Simulation summary

Q: What does DFT (LDA) give for a 2D form of WMoSe4 (Pmmn) (1 layer thick)?
A: The ionization potential is 5.46 eV.